Simulation summary

Within r²SCAN, neutral hydrogen in an interstitial position in scandium telluride (Sc2Te) (space group I4/mmm, tetragonal) (30-site supercell) is found to have a largest atomic shift in the host crystal of 0.026 Å.
Within GGA-PBEsol, Br substituting for O (site 3 of 5) in K2MgH4Cr2O10 (space group P-1) (1 in 20) is found to have a substitutional energy of 2.51 eV.
Within PBEsol+DMFT, a (101) slab of AsFLaRh (space group P4/nmm, tetragonal) (10.9 Å thick layer) is found to have a calculated VBM–CBM gap of 0.00 eV.
The (001) surface of Ti5Ir6Zn (space group Immm) (18.5 Å film) was studied in HSE12s (remark: doubtful: it includes the strain energy of another functional's geometry), where its surface energy per unit area equals 2.77 J/m2.
A (10-10) film of LuAgSn (about 8 Å thick, with Li for the outermost Ag) was studied in r²SCAN, where its D(E) averaged from about 0.2 eV below to about 0.2 eV above EF equals 0.618 states/eV per atom.
A neutral titanium-site vacancy in titanium niobium nitride (Ti4NbN4) (space group I4/m, tetragonal) (36-site supercell) was studied in r²SCAN, where its mean radial shift ⟨Δr⟩ of the defect's first neighbours (negative if inward) equals 0.060 Å and its largest atomic shift in the host crystal equals 0.090 Å.
Within HSEsol, MnAs2F12 (space group P-1) is found to have a magnetic moment of 0.33 μB per atom.
A sheet of TiTe5 (space group Cmcm) (2 layers) was studied in HISS (remark: doubtful), where its vacuum work function equals 4.40 eV.
Within r²SCAN, a neutral Y-on-In antisite (site 1 of 3) in Y3In3Ga2N8 (space group Pm) (32-atom cell) is found to have a calculated largest energy gap near the Fermi level of 1.271 eV and a calculated HOMO-LUMO gap of 1.271 eV.
A 2D sheet of cadmium bromide (CdBr2) (space group R-3m, rhombohedral) (1-layer) was studied in HSE12s, where its electron affinity equals 3.56 eV.
Within HSE06, the (010) surface of K2VCl3F (space group Immm) (12.2 Å film) (remark: not the ground state) is found to have an electron affinity of 1.39 eV.
Within r²SCAN, the neutral tellurium self-interstitial in P3Sc4Te (space group P63/mmc, hexagonal) (48-atom host supercell, chemical potentials taken from the elemental phases) is found to have an energy of formation of 4.84 eV.
Within GGA-PBEsol, the (001) surface of IrPTe (space group P213) (9.0 Å film) is found to have a calculated minimum vertical band gap of 0.309 eV.
Within r²SCAN+rVV10, a sheet of Te2As2S (space group R-3m) (2 layers) is found to have a VBM depth below vacuum of 4.92 eV.
The neutral boron self-interstitial in AlAs2B7P6 (space group P3m1, trigonal) (48-site supercell) was studied in HSE06, where its D(E) averaged from about 0.4 eV below to about 0.4 eV above EF equals 0.083 states/eV per atom.
L12 CrNi3 (space group Pm-3m, cubic) was studied in r²SCAN, where its D(E) averaged from about 0.4 eV below to about 0.4 eV above EF equals 1.159 states/eV per atom, its spin polarization P close to the Fermi level equals 64.81 % and its maximum site-projected spin moment equals 2.637 Bohr magnetons.